DFT results

## orthorhombic NiPd5In2Sn4 [No. 71]
r²SCAN results
average bond length from Pd to its 10 closest atoms: 2.778 Å

## PdPtGe2 [Pmn21]
r²SCAN results
average bond length from Pd to its 10 closest atoms: 2.746 Å